First-principles data

DFT (PBEsol) gives TiPt4 in Imma (remark: without LO-TO splitting) a highest Γ-point phonon frequency of 231 cm-1.
TPSS predicts that the point defect Pb_In in a sheet of InSbSe₃ (substituted fraction x = 1/4) (remark: doubtful) has a WF of 5.33 eV.
PET-OMat-S (machine-learned potential) predicts that Cs2Cu2SSe in Amm2 has a V/N of 36.0 Å3/atom.
r2SCAN meta-GGA predicts that Sr4Pd6Cu2SnSb7 in P1 (close pair) has a D(E) averaged from about 0.4 eV below to about 0.4 eV above EF of 0.403 states/eV per atom.
DFT (PBEsol) gives ordered Sn₀.₅Si₀.₅O₂ in C222₁, #20 a bulk elastic modulus of 10 GPa.
PET-OMat-S (machine-learned potential) predicts that the neutral point defect Alᵢ in ordered In₀.₃₇₅Al₀.₆₂₅P in R3m, #160 (48-atom simulation cell, with respect to the elemental phases) has an energy of formation of 2.47 eV.
r2SCAN+rVV10 gives the point defect N_O in a sheet of H₂O₆P₂Zr (substituted fraction x = 1/18) a theoretical largest eigenvalue gap in the neighborhood of the Fermi level of 2.799 eV and a theoretical electronic gap between occupied and empty levels of 1.537 eV.
DD-RSH-CAM predicts that the neutral point defect V_Cs (6-fold site) in Cs₃F₇Ge in P4/mbm, #127 (44-atom supercell) has a theoretical largest eigenvalue gap in the neighborhood of the Fermi level of 6.878 eV, a theoretical electronic gap between occupied and empty levels of 2.586 eV, a total magnetization of the cell of 1 μB and a maximum spin magnetic moment on a single atom of 0.472 μB.
N12 gives the (100) face of Al₅Co₂Hf in I4/mmm, #139 (9.8 Å thick film) a D(E) averaged from about 0.2 eV below to about 0.2 eV above EF of 0.677 states/eV per atom.
DFT-LDA gives the point defect Li_Mg in AlGe₂MgY in P3m1, #156 (with 25% lithium) a D(E) averaged from about 0.4 eV below to about 0.4 eV above EF of 0.229 states/eV per atom.
DFT (PBEsol) predicts that the neutral point defect Hᵢ in CNbSnV in P3̄m1, #164 (32-atom simulation cell, with respect to the elemental phases) has an energy of formation of 0.59 eV.
r2SCAN+rVV10 gives the point defect As_Se (site 1 of 4) in CrSe₄Te₂W₂ in P3m1, #156 (substituted fraction x = 1/16) (remark: doubtful) a relative change in volume per atom of 2.076 %.